Simulation summary

GaInO4Zn in P2/m, No. 10, complex formed by a gallium vacancy defect and a hydrogen interstitial defect, Ga and Zn ordered in rows, charge -1, spin 1/2, about C1 symmetry, nucleus: Zn with 4 O at 1.96 to 2.00 Å, 2.0 Å from the atom with the most spin | PBEsol on HSE06 geometries (remark: this charge is never the stable one) | ⁶⁷Zn electric quadrupole coupling e²qQ/h: 8.73 MHz | ∫(ρ↑ − ρ↓) dV over the atom's Voronoi cell: 0.019 electrons
wurtzite OZn, complex formed by silicon substituting for zinc and a zinc vacancy defect, charge +1, spin 1/2, about C1 symmetry, nucleus: Zn with 4 O at 1.94 to 2.00 Å, 2.0 Å from the atom with the most spin, the lower in isotropic coupling's size of 2 such | HSE06 | ⁶⁷Zn electric quadrupole coupling e²qQ/h: 17.4 MHz | ηQ: 0.47 | ∫(ρ↑ − ρ↓) dV over the atom's Voronoi cell: 0.004 electrons | site-projected net spin of s character (PAW sphere): -0.004 electrons | p-projected spin magnetization within the atom's PAW sphere: -0.006 electrons | d-projected spin magnetization within the atom's PAW sphere: 0.015 electrons